Simulation summary

Task: estimate the B2GP-PLYP-D3(BJ)//ωB97X-D3(BJ) result for the gas-phase ion-pair formation e⁻ + InH(NMe2) → In(NMe2)⁺ + H⁻ + e⁻ (remark: not checked against measurements).
Answer: thermodynamic threshold (T = 0 K) 7.29 eV

Task: estimate the PBE0-D3(BJ)//ωB97X-D3(BJ) result for the gas-phase dissociative ionization e⁻ + SbFBr → SbF⁺ + Br + 2 e⁻ (remark: not checked against measurements).
Answer: thermodynamic threshold (T = 0 K) 11.52 eV